Computed values

Fe3Co4Ge in P4/mmm was studied in DFT-r2SCAN, where its magnetic moment equals 2.0 Bohr magnetons per atom. Sc2MoO6 in P42/mnm was studied in DFT-HSE06, where its magnetic moment equals 0.0 Bohr magnetons per atom. Within r2SCAN+U, Ag4Mn3O8 in R32 is found to have a magnetic moment of 0.6 Bohr magnetons per atom. Within DFT-r2SCAN, CaIn10O16 in R3m is found to have a magnetic moment of 0.0 Bohr magnetons per atom. Within DFT-HSE06, TlBr2 in Pnna is found to have a magnetic moment of 0.0 Bohr magnetons per atom. Tl2S in P31m was studied in vdW-DF-cx, where its magnetic moment equals 0.0 Bohr magnetons per atom. Na4Ba3P4 in Immm was studied in DFT-HSE06, where its magnetic moment equals 0.0 Bohr magnetons per atom. Within DFT-r2SCAN, TaGa3 in I4/mmm is found to have a magnetic moment of 0.0 Bohr magnetons per atom. Within r2SCAN+rVV10, Hg2Zn2TeS3 in C2 is found to have a magnetic moment of 0.0 Bohr magnetons per atom. Within DFT-r2SCAN, ZrCo3Si2 in C2/m is found to have a magnetic moment of 0.0 Bohr magnetons per atom. TiTaN2 in R-3m was studied in DFT-r2SCAN, where its magnetic moment equals 0.0 Bohr magnetons per atom. Within r2SCAN+U, BiMg2MnO6 in P1 is found to have a magnetic moment of 0.0 Bohr magnetons per atom.